Compound & Case & Theory & Energy relative to the unstrained cell [meV/atom] & Uniaxial stress, positive in tension [GPa] \\
\hline
beta-trisilicon tetranitride & ε_[11-20] = -0.75%, uniaxial & LDA & 0.567 & -2.353 \\